| Crystal | Method | Remark | Result |
|---|---|---|---|
| Fm-3m CsF(100) on Ia-3 Sc2O3(100) | r2SCAN+rVV10 | - | interface separation energy 1.35 J/m^2; closest atomic contact across the interface 2.06 Å; interfacial dipole energy -1.14 eV |
| MgI₂ (0001) [P3̄m1] on Ag₅SbS₄ (110) [Cmc2₁] | r2SCAN+rVV10 | - | interface separation energy 0.182 J/m^2; closest atomic contact across the interface 3.36 Å; interfacial dipole energy -0.280 eV |
| Pnma Ba3GeO(010) on P41212 TeO2(100) | r2SCAN+rVV10 | - | interface separation energy 2.30 J/m^2; closest atomic contact across the interface 1.89 Å; interfacial dipole energy -2.05 eV |
| Pm-3m ScPt3(100) on Fm-3m NaCl(100), fit 2 | r2SCAN+rVV10 | this method failed a lab check: work of separation | interface separation energy 0.556 J/m^2 |
| Fm-3m Pt(110) on P-3m1 La2O3(01-11) | r2SCAN+rVV10 | this method failed a lab check: work of separation | interface separation energy 1.59 J/m^2 |
| CaF₂ (111) [Fm3̄m] on SrTiO₃ (100) [Pm3̄m], coincidence cell 3 | r2SCAN+rVV10 | - | interface separation energy 0.598 J/m^2; closest atomic contact across the interface 2.02 Å; interfacial dipole energy -0.354 eV |
| SrNb₄O₆ (001) [P4/mmm] on Ni₃Sn₄ (001) [C2/m] | r2SCAN+rVV10 | - | interface separation energy 1.24 J/m^2; closest atomic contact across the interface 3.42 Å; Φ(SrNb₄O₆) − Φ(Ni₃Sn₄) -2.43 eV |
| P63mc AlN(0001)A on 6H SiC(0001)B, fit 2 | r2SCAN+rVV10 | - | interface separation energy 6.74 J/m^2; closest atomic contact across the interface 1.81 Å; interfacial dipole energy -2.67 eV |
| SnSe₂ (0001) [P3̄m1] on MgTe (101̄0) [P6₃mc] | r2SCAN+rVV10 | - | interface separation energy 0.213 J/m^2; closest atomic contact across the interface 2.80 Å; interfacial dipole energy -0.312 eV |
| Fm-3m MgS(100) on Pna21 CdP2(100), fit 2 | r2SCAN+rVV10 | - | interface separation energy 0.458 J/m^2; closest atomic contact across the interface 2.68 Å; interfacial dipole energy -0.562 eV |
| KCl (100) [Fm3̄m] on Ca₂AsI (0001) [R3̄m], coincidence cell 2 | r2SCAN+rVV10 | - | interface separation energy 0.115 J/m^2; closest atomic contact across the interface 3.43 Å; interfacial dipole energy -0.0540 eV |
| F-43m GaN(110) on F-43m SiGe(110) | r2SCAN+rVV10 | - | interface separation energy 2.36 J/m^2; closest atomic contact across the interface 1.78 Å; interfacial dipole energy -0.713 eV |
| Fm-3m KCl(110) on F-43m AlSb(110), fit 2 | r2SCAN+rVV10 | - | interface separation energy 0.618 J/m^2; closest atomic contact across the interface 2.43 Å; interfacial dipole energy -2.52 eV |
| Ta₂AlC (0001) [P6₃/mmc] on Li₃Sb (110) [Fm3̄m], coincidence cell 3 | r2SCAN+rVV10 | this method failed a lab check: work of separation | interface separation energy 2.30 J/m^2 |
| Na₂O (111) [Fm3̄m] on LiH (100) [Fm3̄m] | r2SCAN+rVV10 | - | interface separation energy 0.360 J/m^2; closest atomic contact across the interface 1.96 Å; interfacial dipole energy -2.05 eV |
| SrO₂ (001) [I4/mmm] on BaO₂ (001) [I4/mmm] | r2SCAN+rVV10 | - | interface separation energy 0.434 J/m^2; closest atomic contact across the interface 2.56 Å; interfacial dipole energy 0.0374 eV |
| RbH (100) [Fm3̄m] on ZnGa₂O₄ (100) [Fd3̄m] | r2SCAN+rVV10 | - | interface separation energy 1.02 J/m^2 |
| Fm-3m NaF(100) on P4/nmm BaZrN2(001) | r2SCAN+rVV10 | - | interface separation energy 0.406 J/m^2; closest atomic contact across the interface 2.64 Å; interfacial dipole energy 0.000472 eV |
| P42/mnm NiF2(101) on P21212 As2SO6(001) | r2SCAN+rVV10 | - | interface separation energy 0.582 J/m^2; closest atomic contact across the interface 2.09 Å; interfacial dipole energy 0.844 eV |
| P-6m2 WC(10-10) on Pm-3m Ti3InN(100) | r2SCAN+rVV10 | - | interface separation energy 5.27 J/m^2; closest atomic contact across the interface 2.18 Å; Φ(WC) − Φ(Ti₃InN) 1.68 eV |
| Ti (0001) on a MgF₂ (110) substrate | r2SCAN+rVV10 | this method failed a lab check: a work of adhesion's change between two substrates | work of interfacial separation per unit area 1.08 J/m^2; metal–substrate work of adhesion Wa (not exceeding 2σ_metal) 1.08 J/m^2; contact angle 124 degrees |
| AlN (101̄0) [P6₃mc] on TbN (100) [Fm3̄m] | r2SCAN+rVV10 | - | interface separation energy 1.65 J/m^2; closest atomic contact across the interface 1.97 Å; interfacial dipole energy 1.53 eV |
| BN (0001) [P6₃/mmc] on SrMg₂N₂ (101̄1) [P3̄m1] | r2SCAN+rVV10 | - | interface separation energy 0.346 J/m^2; closest atomic contact across the interface 2.85 Å; interfacial dipole energy -0.514 eV |
| Fd-3m ZnRh2O4(111) on P-3m1 Ba3MgNb2O9(0001) | r2SCAN+rVV10 | - | interface separation energy 2.81 J/m^2; closest atomic contact across the interface 1.96 Å; interfacial dipole energy 1.85 eV |
| ZnS (100) [F4̄3m] on ZnGeN₂ (010) [Pna2₁] | r2SCAN+rVV10 | - | interface separation energy 1.71 J/m^2; closest atomic contact across the interface 1.89 Å; interfacial dipole energy -0.847 eV |
| BN (0001) [P6₃/mmc] on Si₂N₂O (010) [Cmc2₁] | r2SCAN+rVV10 | - | interface separation energy 0.405 J/m^2; closest atomic contact across the interface 1.64 Å; interfacial dipole energy -0.543 eV |
| Ir (100) [Fm3̄m] on CaWO₄ (001) [I4₁/a] | r2SCAN+rVV10 | this method failed a lab check: work of separation | interface separation energy 1.06 J/m^2 |
| ZrSiO₄ (100) [I4₁/amd] on HfSiO₄ (100) [I4₁/amd] | r2SCAN+rVV10 | - | interface separation energy 2.65 J/m^2; closest atomic contact across the interface 2.11 Å; interfacial dipole energy -0.235 eV |
| KF (100) [Fm3̄m] on CsS (101) [Immm] | r2SCAN+rVV10 | - | interface separation energy 0.252 J/m^2; closest atomic contact across the interface 2.80 Å; interfacial dipole energy 0.653 eV |
| P42/mnm MgF2(110) on Fm-3m CsH(100), fit 2 | r2SCAN+rVV10 | - | interface separation energy 0.542 J/m^2; closest atomic contact across the interface 1.86 Å; interfacial dipole energy 2.89 eV |
| VN (100) [Fm3̄m] on NbGa₃ (001) [I4/mmm] | r2SCAN+rVV10 | - | interface separation energy 1.91 J/m^2; closest atomic contact across the interface 2.20 Å; Φ(VN) − Φ(NbGa₃) -0.833 eV |
| P21/c ZrO2(110) on C2/m In2Si2O7(110) | r2SCAN+rVV10 | - | interface separation energy 1.58 J/m^2; closest atomic contact across the interface 2.10 Å; interfacial dipole energy -1.04 eV |